Computed values

formula & symmetry & method & result & experiment \\
\hline
AcRh6GaGe3 & Amm2 & r²SCAN & crystal density 10.64 g/cm³; formation energy ΔE$_{cp}$ relative to the most competing phases 12 meV per atom; atomization energy per atom 5.33 eV atom⁻¹; N(E$_{F}$) 0.38 per eV per atom & - \\
Ca$_{2}$(PO$_{4}$)I & P2$_{1}$/c & r²SCAN & crystal density 3.51 g/cm³; formation energy ΔE$_{cp}$ relative to the most competing phases -5 meV per atom; atomization energy per atom 5.42 eV atom⁻¹ & - \\
Ca(N3)2 & Fddd & r²SCAN & crystal density 2.24 g/cm³; formation energy ΔE$_{cp}$ relative to the most competing phases 76 meV per atom; atomization energy per atom 4.60 eV atom⁻¹ & density = 2.2 g/cm³ \\
KAlSbH & Pmn21 & r²SCAN+rVV10 & crystal density 3.08 g/cm³; atomization energy per atom 2.87 eV atom⁻¹ & - \\